Computed values

compound & symmetry & system & method & result \\
\hline
Cu3AuSn & P213 & - & DFT-r2SCAN & Cu 3d PDOS at E_F (states/eV/Cu atom) 0.095; Au 5d PDOS at E_F (states/eV/Au atom) 0.13; Sn 5s PDOS at E_F (states/eV/Sn atom) 0.15; Sn 5p PDOS at E_F (states/eV/Sn atom) 0.40 \\
LuRu2 & P63/mmc & - & DFT-r2SCAN & average QTAIM atomic volume of Lu 13.8 Å³; average QTAIM atomic volume of Ru 18.6 Å³ \\
NiAu14Sn & Amm2 & tin-119 Mössbauer spectra & DFT-r2SCAN & tin isomer shift referenced to SnO2 or CaSnO3 1.89 mm/s; quadrupole splitting ΔE_Q of Sn 0.57 mm/s; V_zz(Sn) -6.82 ×10²¹ V/m²; asymmetry parameter η of the Sn EFG tensor 0.01 \\
NbCr4Sn & F-43m & - & DFT-r2SCAN & electron occupation of the 5p subshell per tin atom 2.8; occupied Sn 5p band center relative to the Fermi level -4.27 eV \\